Q: What does MACE-MPA-0 (machine-learned potential) give for CuRh3 (space group R-3m, #166)?
A: The minimum optical phonon frequency ω_min at the Γ point (imaginary modes negative) is 85.70 1/cm.

Task: estimate the r²SCAN+D3(BJ)-ATM result for a neutral selenium vacancy (V_Se) in a sheet of In2SSe (32-atom cell) (remark: doubtful).
Answer: ionization energy 5.89 eV

Q: What does vdW-DF-C09 give for the Ag5Se4(001) surface (space group I4/m, #87) (8.6 Å film) (remark: doubtful)?
A: The D(E) averaged from about 0.2 eV below to about 0.2 eV above EF is 0.391 states/eV per atom.

Q: What does r²SCAN give for CoFeMo5 (space group Amm2, #38)?
A: The ρ is 9.659 g/cm³, the average nearest-neighbor distance is 2.650 Å, the lattice parameter along the a axis is 4.398 Å, the lattice parameter b is 4.397 Å, the c-axis lattice parameter is 21.14 Å and the avg. distance from Fe to its 8 NNs is 2.686 Å.